Simulation summary

formula & symmetry & system & method & result \\
\hline
cubic lanthana & No. 206 & $\mathrm{Ag_{i}}$ defect & DFT-r2SCAN & distance from the Ag atom to its nearest neighbour, O (charge +2) 2.28 Å; distance from the Ag atom to its nearest neighbour, O (charge +1) 2.16 Å \\
gallium nitride (GaN) & - & ($\mathrm{Ca_{Ga}}$ + $\mathrm{Ge_{Ga}}$) complex, charge +1, spin 1/2, about C1 symmetry, nucleus: Ga with 4 N at 1.92 to 1.96 Å, 1.96 Å from the atom with the most spin, the lower in isotropic coupling's size of 2 such & r2SCAN on HSE06 geometries & quadrupole coupling eQVzz/h of ⁶⁹Ga 18.2 MHz; net spin on the atom (in its Voronoi cell) -0.008 electrons \\